First-principles data

We ran r2SCAN+rVV10 on a (111)-cut slab of r-phase (R3) HfO₂ with 5 cationic layers and vacuum on both sides (indexed on a 5.1 × 5.1 × 5.1 Å cell, with 2 × (O replaced by 2 F) on each face per 44 Å² cell, faces named by its polarization as cut) (remark: not checked against measurements; the film left that phase as it relaxed, and what it became depends on the search) and found that its average bond length d_avg of O coordinated to 4 metal atoms at the surface with positive polarization charge is 2.23 angstrom and its avg. Bader charge of O (CN = 4, +P surface) is -1.35 e.